Calculated properties

MnPdCu6 in P-6m2 by r2SCAN → imaginary part of the interband dielectric function at 3 eV 10, imaginary part of the interband dielectric function at 5 eV 5.2
MnPd6In in P4/mmm by r2SCAN → bulk elastic modulus 162 GPa
orthorhombic CaPdGe (calcium palladium germanide) in Pnma by r2SCAN → real permittivity ε′ at 633 nm -3.9, imaginary part of the relative permittivity at 633 nm 7.4
tetragonal Cs2Hg2SnCl4 (cesium mercury tin chloride) in I4/mmm by r2SCAN+rVV10 → small-sphere absorption in water over the 400–700 nm range 23 μm²/μm³, small-sphere absorption in water over the 700–1350 nm range 0.82 μm²/μm³